Calculated properties

Within LDA, CrTi₂VC₄ (space group C2/m, #12) (biaxially strained by +1.6% in the (100) plane) is found to have a DOS within ~0.2 eV of E_F of 0.515 states/eV per atom.
BiCrS₂Br₂ (space group Pmm2, #25) (+3.6% strain along [010], no Poisson relaxation) was studied in vdW-DF2, where its DOS within ~0.2 eV of E_F equals 0.258 states/eV per atom, its spin polarisation near the Fermi level equals 98.29 % and its maximum site-projected spin moment equals 3.231 Bohr magnetons.
Within PBE+rVV10L, HfTa (space group Cmmm, #65) (fixed HfZr cell) is found to have a DOS within ~0.2 eV of E_F of 1.783 states/eV per atom.
Within SCAN, TaNbTe₅ (space group Pm, #6) (under 8 GPa pressure) (remark: doubtful) is found to have a DOS within ~0.2 eV of E_F of 0.580 states/eV per atom.
Within PBEsol, ordered Hf₀.₂₅Ti₀.₇₅N (space group R3̄m, #166) (uniaxial strain ε = +2% along [0001]) is found to have a DOS within ~0.2 eV of E_F of 0.369 states/eV per atom, an E_strain of 4.791 meV per atom and a uniaxial tensile stress (negative in compression) of 8.023 GPa.
Within PBEsol, Fe₄Co (space group Fmmm, #69) (+3% strain along [100], no Poisson relaxation) (remark: doubtful) is found to have a DOS within ~0.2 eV of E_F of 0.939 states/eV per atom and an E_strain of 7.864 meV per atom.
Within PBE, TaWMoSi6 (space group Cm) (+4.5% shear strain between [100] and [010]) is found to have a DOS within ~0.2 eV of E_F of 0.252 states/eV per atom.
ordered CdS₀.₅Se₀.₅ (space group P4/mmm, #123) (biaxially strained by -1% in the (001) plane) was studied in PBEsol (remark: doubtful), where its DOS within ~0.2 eV of E_F equals 0.110 states/eV per atom.
Within PBE, CoAg (space group R3̄m, #166) is found to have a DOS within ~0.2 eV of E_F of 0.997 states/eV per atom, a mean carrier speed at the Fermi energy of 3.523 10⁵ m/s, a spin polarisation near the Fermi level of -70.55 % and a maximum site-projected spin moment of 1.826 Bohr magnetons.
Within PBE, diplatinum silicide (Pt₂Si) (space group P6̄2m, #189) (uniaxial strain ε = +3.6% along [0001]) is found to have a DOS within ~0.2 eV of E_F of 0.221 states/eV per atom, an E_strain of 5.898 meV per atom and a uniaxial tensile stress (negative in compression) of 3.718 GPa.
Within WC, ordered Zr₀.₅Ti₀.₅Si (space group P2₁/m, #11) (biaxially strained by +3% in the (100) plane) is found to have a DOS within ~0.2 eV of E_F of 0.297 states/eV per atom.
TiVO₄ (space group I4̄m2, #119) was studied in LDA, where its DOS within ~0.2 eV of E_F equals 0.564 states/eV per atom, its spin polarisation near the Fermi level equals 86.07 % and its maximum site-projected spin moment equals 0.826 Bohr magnetons.